compound	space group	case	functional	result
La3HfBi5	P63/mcm	Pb substituting for Bi (7-fold site), 5% Pb	HISS	density of states within about 0.4 eV of the Fermi level 0.251 states/eV per atom
AgSn2InTe4	P2/m	-	v2-sregTM	density of states within about 0.4 eV of the Fermi level 0.367 states/eV per atom
Sr2Au4Ge3As	P-4m2	-	HSE06 hybrid DFT	density of states within about 0.4 eV of the Fermi level 0.329 states/eV per atom
Mg7In	C2/m	-	HSE06 hybrid DFT	density of states within about 0.4 eV of the Fermi level 0.360 states/eV per atom
V15Pt	Pm-3m	neutral Pt-on-V antisite (site 1 of 4), 32-atom cell	r2SCAN+SOC	density of states within about 0.4 eV of the Fermi level 1.173 states/eV per atom
La6IrP2Se3	P-1	tellurium dopant on a selenium site (site 2 of 2), substituted fraction x = 1/9	SG4	density of states within about 0.4 eV of the Fermi level 0.502 states/eV per atom
IrNi2	I4/mmm	platinum dopant on an iridium site, 11.1% Pt substitution	HISS	density of states within about 0.4 eV of the Fermi level 0.765 states/eV per atom
MgRhPtAl	F-43m	-	r2SCAN meta-GGA	density of states within about 0.4 eV of the Fermi level 0.382 states/eV per atom
Ta2Se	P4/nmm	phosphorus dopant on a selenium site, substituted fraction x = 1/8	rev-vdW-DF2	density of states within about 0.4 eV of the Fermi level 0.539 states/eV per atom
Ta9Ni2S6	P-62m	-	HISS+SOC	density of states within about 0.4 eV of the Fermi level 0.281 states/eV per atom
YPd6Ga4	P-6m2	Hg substituting for Ga (9-fold site), 1 in 12	AM05	density of states within about 0.4 eV of the Fermi level 0.408 states/eV per atom
Ba2Pt6GaGe	R-3m	neutral platinum vacancy, simulation box of 30 atoms	HSE06 hybrid DFT	density of states within about 0.4 eV of the Fermi level 0.303 states/eV per atom
K3ZrNb2O9	P-3m1	neutral potassium vacancy (site 1 of 2), simulation box of 30 atoms	EV93	density of states within about 0.4 eV of the Fermi level 0.505 states/eV per atom
Ta2CrB2	P4/mbm	-	r2SCAN-L	density of states within about 0.4 eV of the Fermi level 0.286 states/eV per atom
FeNi4Zn3	P4/mmm	silver dopant on a nickel site (next to 4 Fe, 4 Ni and 4 Zn), 12.5% Ag substitution	r2SCAN+rVV10	density of states within about 0.4 eV of the Fermi level 0.471 states/eV per atom; spin polarisation near the Fermi level -33.32 %; net spin moment of the cell 7.287 μB; largest spin moment on one atom 3.105 μB
Al3B4N6As	R3m	P substituting for N (site 1 of 6), 16.7% P	vdW-DF	density of states within about 0.4 eV of the Fermi level 0.035 states/eV per atom